Simulation summary

When Ti<sub>5</sub>RuIr<sub>4</sub> (P4/mmm, tetragonal) is calculated with DFT-r2SCAN (remark: elastically unstable), the elastic constant C<sub>11</sub> is 213 GPa, the elastic constant C<sub>12</sub> is 319 GPa, the elastic constant C<sub>13</sub> is 163 GPa, the elastic constant C<sub>33</sub> is 412 GPa, the elastic constant C<sub>44</sub> is 86.3 GPa and the elastic constant C<sub>66</sub> is 87.7 GPa.
We ran DFT-r2SCAN on BiRuSe (P2<sub>1</sub>/c, monoclinic) and found that its elastic constant C<sub>11</sub> is 213 GPa, its elastic constant C<sub>12</sub> is 69.3 GPa, its elastic constant C<sub>13</sub> is 64.4 GPa, its elastic constant C<sub>22</sub> is 250 GPa, its elastic constant C<sub>23</sub> is 56.9 GPa and its elastic constant C<sub>33</sub> is 218 GPa.